Simulation summary

At the HSE06 level, Sn substituting for Bi (next to 2 S and 4 Te) in a sheet of Bi2Sb4S4Te5 (1 in 4) (remark: doubtful) shows a conduction band minimum below the vacuum level of 5.1 eV.
According to v2-sregTM, the (11-20) surface of HgAsP (R3m) (5.2 Å film) has a conduction band minimum below the vacuum level of 3.8 eV.